Computed values

When S on N's site next to Sc on Ga's site in wurtzite GaN [P63mc] (charge +1) is calculated with r2SCAN (remark: such values missed their lab check), the initial-state N 1s core-level shift (CLS) in binding energy vs. pristine bulk, mean over 3 atoms 2.4 Å from the defect centre is -0.18 eV, the initial-state N 1s core-level shift (CLS) in binding energy vs. pristine bulk, mean over 4 atoms 3.5 Å from the defect centre is 0.41 eV and the initial-state shift in N 1s core-electron binding energy (ΔCEBE) from its perfect-crystal value, for a single atom 3.7 Å from the defect center is 0.84 eV.